Computed values

[HSE] Cs2SnCl6 in P-3m1, neutral vacancy on the chlorine sublattice, 27-atom cell: mean outward NN displacement Δr around the defect = 0.048 angstrom, max. displacement of host atoms = 0.259 angstrom
[PET-MAD-S 1.6 (machine-learned potential)] Mg4PtSi2 in R-3m, (11-20) surface, 8.8 Å film: surface energy per unit area = 0.98 J/m^2
[HSE] MoIr3 in P6_3/mmc, cobalt atom occupying an iridium lattice site, 1 in 18: near-Fermi-level density of states (DOS, window half-width ≈ 0.4 eV) = 0.510 states/eV per atom
[PBEsol+SOC] TlFeBr3 in Pnma: near-Fermi-level density of states (DOS, window half-width ≈ 0.4 eV) = 0.644 states/eV per atom, maximum atom-resolved spin moment = 3.431 μ_B, maximum absolute local orbital moment = 0.146 μ_B